Computed values

With optB86b-vdW, we obtain for CrWCN in P3m1 an electronic DOS in a window of about ±0.2 eV centered on the Fermi energy of 0.531 states/eV per atom and an average vF of 3.456 10⁵ m/s. With DFT-r2SCAN, we obtain for the (11-20) surface plane of Sr2Ni3 in P-3m1, #164 (8.1 Å thick film) an electronic DOS in a window of about ±0.2 eV centered on the Fermi energy of 1.138 states/eV per atom. With DFT-r2SCAN, we obtain for the (100) surface plane of NbPd2 in I4/mmm, #139 (8.4 Å thick film) an electronic DOS in a window of about ±0.2 eV centered on the Fermi energy of 0.799 states/eV per atom. With DFT-PBEsol, we obtain for the (100) surface of SrRh2Sn2 in P4/nmm (9.0 Å film) an electronic DOS in a window of about ±0.2 eV centered on the Fermi energy of 0.613 states/eV per atom. Calculations on a film, in (001) orientation, of V2W5 (~14 Å slab cut parallel to {310} of the cubic parent structure, with Mo occupying the outermost W sites) with WC yield an electronic DOS in a window of about ±0.2 eV centered on the Fermi energy of 0.617 states/eV per atom. With DFT-r2SCAN, we obtain for the (11-20) surface of RuRhCoAl in P3m1 (6.8 Å film) an electronic DOS in a window of about ±0.2 eV centered on the Fermi energy of 0.755 states/eV per atom, a DOS spin polarization near EF of -28.76 % and a largest on-site spin moment of 2.237 μ_B. Calculations on LaZnAl in C2/m, #12 with DFT-r2SCAN yield an electronic DOS in a window of about ±0.2 eV centered on the Fermi energy of 0.414 states/eV per atom. Calculations on TiV3C2P2 in P3m1, #156 with DFT-PBEsol yield an electronic DOS in a window of about ±0.2 eV centered on the Fermi energy of 0.356 states/eV per atom, an isotropic shear modulus μ (Hill approximation) of 160.0 GPa, an isotropic Young's modulus in the Voigt–Reuss–Hill (VRH) scheme of 390.5 GPa, a c11 of 390.3 GPa, a c12 of 118.5 GPa and a c13 of 168.1 GPa. Calculations on Ta3Mo4 in I4/mmm, #139 with TASK yield an electronic DOS in a window of about ±0.2 eV centered on the Fermi energy of 0.476 states/eV per atom. With SOGGA, we obtain for Mg2GaGe in P21/m an electronic DOS in a window of about ±0.2 eV centered on the Fermi energy of 0.235 states/eV per atom. Calculations on the (10-11) surface plane of Pt2Sn3 in R-3c, #167 (11.1 Å thick film) with DFT-HSE06 (remark: doubtful) yield an electronic DOS in a window of about ±0.2 eV centered on the Fermi energy of 0.416 states/eV per atom. With DFT-r2SCAN, we obtain for the (100) surface plane of Ca3Cu2Al7 in C2/m, #12 (4.5 Å thick film) an electronic DOS in a window of about ±0.2 eV centered on the Fermi energy of 0.581 states/eV per atom. With DFT-HSE06, we obtain for the (010) surface plane of Ta2Pd in Fmmm, #69 (12.8 Å thick film) an electronic DOS in a window of about ±0.2 eV centered on the Fermi energy of 0.680 states/eV per atom. With r2SCAN+SOC, we obtain for Sn2HgS3 in I4/mmm an electronic DOS in a window of about ±0.2 eV centered on the Fermi energy of 0.275 states/eV per atom. Calculations on the (110) surface plane of Ba5Ag in P4/mmm, #123 (5.9 Å thick film) with DFT-HSE06 yield an electronic DOS in a window of about ±0.2 eV centered on the Fermi energy of 1.039 states/eV per atom. Calculations on the (100) surface plane of MgPt2In in I4/mmm, #139 (6.2 Å thick film) with HISS yield an electronic DOS in a window of about ±0.2 eV centered on the Fermi energy of 0.353 states/eV per atom. Calculations on the (100) surface plane of Sc2Ti2Sn2O in I4/mmm, #139 (10.3 Å thick film) with DFT-HSE06 yield an electronic DOS in a window of about ±0.2 eV centered on the Fermi energy of 0.647 states/eV per atom. With DFT-HSE06, we obtain for the (11-20) surface plane of FePt2Au in R-3m, #166 (6.9 Å thick film) an electronic DOS in a window of about ±0.2 eV centered on the Fermi energy of 0.315 states/eV per atom, a DOS spin polarization near EF of 3.38 % and a largest on-site spin moment of 3.479 μ_B. Calculations on the (110) surface plane of L10 PtHg (16.8 Å thick film) with r2SCAN+rVV10 (remark: doubtful) yield an electronic DOS in a window of about ±0.2 eV centered on the Fermi energy of 0.316 states/eV per atom. With rev-vdW-DF2, we obtain for the (100) surface plane of SrPd2ZnAl in I-4m2, #119 (6.3 Å thick film) an electronic DOS in a window of about ±0.2 eV centered on the Fermi energy of 0.504 states/eV per atom. With DFT-PBEsol, we obtain for the (101) surface plane of ScV2 in I4/mmm, #139 (9.0 Å thick film) an electronic DOS in a window of about ±0.2 eV centered on the Fermi energy of 1.177 states/eV per atom. Calculations on the (110) surface plane of TaPt in P4/nmm, #129 (7.1 Å thick film) with r2SCAN+D3(BJ) (remark: doubtful) yield an electronic DOS in a window of about ±0.2 eV centered on the Fermi energy of 0.679 states/eV per atom. Calculations on the (001) surface of Ir2Co in C2/m (12.0 Å film) with r2SCAN+rVV10 yield an electronic DOS in a window of about ±0.2 eV centered on the Fermi energy of 1.054 states/eV per atom, a DOS spin polarization near EF of -6.59 % and a largest on-site spin moment of 2.113 μ_B. With DFT-r2SCAN, we obtain for the (10-10) surface plane of CaY2Cu6 in P6/mmm, #191 (12.5 Å thick film) (remark: doubtful) an electronic DOS in a window of about ±0.2 eV centered on the Fermi energy of 0.592 states/eV per atom.